DFT results

crystal & system & theory & remark & O 1s binding energy relative to the average for oxygen in the defect-free film [eV] \\
\hline
InGaZnO4 (amorphous, low density, 5.24 g/cm³) & O atom (neighbours Ga at 1.89 Å (which has 4 O), Ga at 1.91 Å (5 O), Zn at 2.04 Å (4 O), In at 2.42 Å (5 O)), quenched, defect-free, sample ID 2 & LAK ΔSCF on r2SCAN geometries & not checked against measurements; a learned potential made the glass & 0.71 \\